Crystal	Space group	Case	Functional	Remark	Defect formation energy [eV]
Ga5NP2As2	Imm2, #44	neutral phosphorus monovacancy (VP), 30-atom cell, from the pure elements	r2SCAN	-	3.35
WAl3	Pmm2	neutral Al vacancy (site 1 of 3), 32-atom cell, Al-rich	PET-OMat-S (machine-learned potential)	-	1.03
ordered Ga0.25Al0.75As0.75Sb0.25	Pmm2, #25	neutral interstitial fluorine (F_i), 32-atom cell, from the pure elements	HSE06	doubtful: it includes the strain energy of another functional's geometry	-2.58
SnSi2Ge3	P-4m2, #115	neutral silicon monovacancy (VSi) (site 2 of 2), 24-atom cell, from the pure elements	BLYP	doubtful: it includes the strain energy of another functional's geometry	0.53
TiNb2Ge6	C222, #21	neutral germanium monovacancy (VGe) (next to 5 Ge, 4 Nb and 1 Ti), 36-atom cell, from the pure elements	r2SCAN	-	1.83
BaCaZnSe3	Cmcm	neutral Ca vacancy, 36-atom cell, from the pure elements	SevenNet-l3i5+D3(BJ) (machine-learned potential)	-	5.48
Sb8Te3	C2/m, #12	neutral native antimony interstitial (Sb_i), 33-atom cell, Sb-rich	rev-vdW-DF2	doubtful: it includes the strain energy of another functional's geometry	2.70
MgHf4S8	C2/m	neutral Hf vacancy (site 1 of 2), 26-atom cell, from the pure elements	PBEsol	-	4.07
LuNi4Cd	F-43m, #216	neutral interstitial helium (He_i), 24-atom cell, from the pure elements	r2SCAN	-	3.72
CoPdO3	R-3, #148	neutral native cobalt interstitial (Co_i), 40-atom cell, from the pure elements	LDA	doubtful: it includes the strain energy of another functional's geometry	1.01
TaRhCu2	I-4m2	neutral Cu vacancy (site 1 of 2), 36-atom cell, from the pure elements	HSE06	doubtful: it includes the strain energy of another functional's geometry	0.78
Hf2NbTe2	I4/mmm, #139	neutral hafnium-on-tellurium antisite defect (HfTe), 25-atom cell, from the pure elements	r2SCAN+D3(BJ)	-	3.18
CuGaSi2O6	R3, #146	neutral copper-on-silicon antisite defect (CuSi) (site 1 of 2), 40-atom cell, from the pure elements	PET-OMat-S (machine-learned potential)	-	4.28
Tl3BO3	P63/m	neutral B vacancy, 28-atom cell, from the pure elements	SevenNet-l3i5 (machine-learned potential)	-	7.52
Ti3SiO8	Cm, #8	neutral titanium monovacancy (VTi) (4-fold site), 36-atom cell, from the pure elements	MACE-MPA-0 (machine-learned potential)	-	13.24
Mn2CoAl3	P4/mmm, #123	neutral manganese-on-aluminum antisite defect (MnAl) (12-fold site), 24-atom cell, from the pure elements	r2SCAN	-	1.05